| formula | functional | remark | forward activation barrier from the adsorbed reactant [eV] | energy of the activated complex relative to the reactant in the gas phase [eV] |
|---|---|---|---|---|
| SiCl3N(CH3)2(a) → SiCl2N(CH3)2(a) + Cl(a) on Ti5Si3(0001)-Si/Ti | r²SCAN+rVV10//rev-vdW-DF2 | the same calculation in rev-vdW-DF2 missed its lab check; run without spin, with rev-vdW-DF2's change with spin added; the program warned about an electronic state; the saddle is mainly another motion than the bond's breaking | 0.01 | -1.13 |